Calculated properties

Formula & Case & Method & Remark & Result \\
\hline
clean (0001) surface of ruthenium & surface Ru atom (bonded to 9 Ru, and to C of the adsorbate; level with the adsorbate-free surface's top heavy atom; one of 3 alike) beside reacted tricarbonyl(1,3-cyclohexadiene)ruthenium (split into C8H8O2Ru (on Ru) and CO (on Ru)), coverage = 0.99/nm2 & r2SCAN ΔSCF on r2SCAN+rVV10 geometries & its lab check passed, but had no case like this; other products may be lower & ruthenium 3d5/2 electron binding energy below the Fermi level after calibration against a single experimental peak 279.61 eV; Ru 3d5/2 binding energy shift relative to the substrate peak -0.38 eV; initial-state contribution to the Ru 3d5/2 core-level shift relative to the substrate peak -0.34 eV; core-hole screening contribution to the Ru 3d5/2 BE shift relative to the substrate signal -0.04 eV \\
bare RuAl(110) & surface Ru atom (bonded to 6 Al and 4 Ru, and to 2 O of the adsorbate; 0.1 Å above the adsorbate-free surface's top heavy atom) beside reacted O3 (split into 3 × O (on Al and Ru)), coverage 1.00 per nm² & RPBE ΔSCF on r2SCAN+rVV10 geometries & its lab check passed, but had no case like this; its calibration, in a metal, may not carry over; other products may be lower & ruthenium 3d5/2 electron binding energy below the Fermi level after calibration against a single experimental peak 279.47 eV \\